BaPbF2Cl2 (R-3m, no. 166)
functional: HSE06@PBE
calculated smallest valence-to-conduction band gap at the same k-point: 5.221 eV

MoPdSi (F-43m, no. 216)
functional: r2SCAN
average volume per atom: 17.2 Å³ per atom

InAuO (Cmme)
functional: PBEsol
volumetric mass density: 9.210 g/cm³
mean distance to the closest neighbouring atom: 2.119 Å
unit-cell edge length a: 6.199 Å

Ag3Cu2NiSn2 (R3m, no. 160)
functional: PBEsol
calculated bandgap energy: 0.00 eV

Ni3AgCu2Ge2 (Pmm2, no. 25)
functional: PBE
heat of formation: -0.03 eV per atom

NaAgHgO2 (I4mm), at 7.5 GPa
functional: PBE
density of states within about 0.2 eV of the Fermi energy: 0.122 states/eV per atom

GaBN2 (R3m, no. 160), at 5 GPa
functional: MS2
calculated bandgap energy: 2.88 eV

Hf4Nb2CN5 (P-3m1)
functional: LDA
remark: doubtful: it includes the strain energy of another functional's geometry
heat of formation: -1.71 eV per atom

CoCdSb2S2 (Pm, no. 6), -3% biaxial strain in the (001) plane, other dimensions held
functional: LDA
mean distance to the closest neighbouring atom: 2.352 Å
d_min(Cd–first shell): 2.518 Å
maximum distance from Cd to its first-shell neighbors: 2.829 Å

Ta2Mo2Se5Te3 (P3m1, no. 156)
functional: LDA
largest atomic spin magnetic moment: 0.001 Bohr magnetons

Ga3Al3PAs5 (P3m1, no. 156), on the lattice of In3Al3PAs5
functional: PBE+D3
directionally averaged hole effective mass (harmonic mean): 0.101 mₑ

Ga5AlP6 (P3m1, no. 156), -0.5% uniaxial strain along [1-100]
functional: HSE06@PBE
calculated smallest valence-to-conduction band gap at the same k-point: 2.158 eV